{"formula": "orthorhombic Hf2GeTiO8", "sg": "Pmm2", "xc": "DFT-r2SCAN", "remark": "doubtful: it includes the strain energy of another functional's geometry", "heat of formation [eV/atom]": -2.98}
{"formula": "SnHfSi2O8", "sg": "Pmmm", "xc": "DFT-PBE", "heat of formation [eV/atom]": -2.35}
{"formula": "Cd6Zn2S3Se5", "sg": "R3m", "xc": "PET-OMAD-S (machine-learned potential)", "heat of formation [eV/atom]": -0.47}
{"formula": "rhombohedral Li2TaNbO6", "sg": "R3", "xc": "DFT-PBEsol", "heat of formation [eV/atom]": -2.70}